PbTiO<sub>2</sub> (Cmcm, no. 63)
functional: r²SCAN+U+rVV10
theoretical band gap E<sub>g</sub>: 0.00 eV